Task: estimate the PET-OMat-S (machine-learned potential) result for MnSiSb2 (P3m1).
Answer: G_VRH 6.65 GPa, isotropic Young's modulus in the Voigt–Reuss–Hill (VRH) scheme 18.77 GPa, elastic constant C11 36.41 GPa, elastic constant C12 23.33 GPa, elastic constant C13 40.32 GPa and elastic constant C33 100.5 GPa

Q: What does PBE give for corundum-type indium oxide (R-3c) (remark: doubtful: it includes the strain energy of another functional's geometry)?
A: The formation enthalpy is -1.54 eV/atom.
Experimentally, it has a formation enthalpy of -925.92 kJ/mol, or -1.9193 eV/atom (α, 298 K).

Q: What does MACE-MPA-0 (machine-learned potential) give for CaMgS2 (R-3m)?
A: The formation enthalpy is -1.78 eV/atom.

Task: estimate the PBE+D3 result for an ultrathin sheet of rhombohedral bismuth selenide (1 layer thick).
Answer: CBM depth below vacuum 4.99 eV

Task: estimate the PBE result for LiGa3 (Pm-3m).
Answer: theoretical energy gap 0.00 eV

Task: estimate the PBE+D3(BJ) result for BiSbSe2I2 (P21/m).
Answer: theoretical energy gap 1.25 eV

Task: estimate the PET-OMAD-S (machine-learned potential) result for the VWSi4(010) surface (Cmmm) (11.7 Å thick film).
Answer: surface energy per unit area 2.45 J/m²

Task: estimate the PBE result for the WC-type molybdenum mononitride(11-20) surface (P-6m2) (4.3 Å thick film).
Answer: ⟨dNN⟩ 2.091 Å, film thickness (nucleus to nucleus) 2.718 Å and shortest interatomic distance 2.062 Å

Task: estimate the r2SCAN+rVV10 result for the Cs2TiCl3Br3(11-20) surface (R3m) (3.7 Å thick film).
Answer: surface energy per unit area 0.20 J/m²

Q: What does PBE give for the Nb2CN(11-20) surface (R-3m) (4.7 Å thick film)?
A: The ⟨dNN⟩ is 2.149 Å, the film thickness (nucleus to nucleus) is 3.176 Å and the shortest interatomic distance is 2.088 Å.

Q: What does r2SCAN+rVV10 give for the (010) surface of KCNS (Pbcm) (6.6 Å film)?
A: The CBM depth below vacuum is 1.58 eV.

Task: estimate the PET-OMat-S (machine-learned potential) result for a neutral germanium vacancy (V_Ge) (site 4 of 5) in SiGe5N8 (Pm) (28-atom cell, chemical potentials of the pure elements).
Answer: defect formation enthalpy ΔHf 8.91 eV

Q: What does PBEsol give for the CdZn4Se5(100) surface (I-4m2) (6.2 Å thick film) (remark: doubtful: it includes the strain energy of another functional's geometry)?
A: The surface energy per unit area is 0.48 J/m².

Q: What does PET-OMat-S (machine-learned potential) give for the (110) surface of YAlSi (Cmcm) (7.5 Å film)?
A: The surface energy per unit area is 1.34 J/m².

Task: estimate the PBE result for CoCu (C2/m).
Answer: density of states within about 0.2 eV of the Fermi energy 0.948 states/eV per atom, spin polarization near the Fermi level -63.48 % and largest on-site spin moment 1.690 μ_B

Task: estimate the PBE result for the Mg2AsI(11-20) surface (R3m) (8.8 Å thick film).
Answer: ionisation energy 5.08 eV